DFT results

Calculations on HfZrBr5Cl [Cm] with DFT (LDA) (remark: doubtful: it includes the strain energy of another functional's geometry) yield an energy relative to the composition-weighted average of Zr2Br5Cl and Hf2Br5Cl in their Amm2 forms of -3.643 meV atom⁻¹.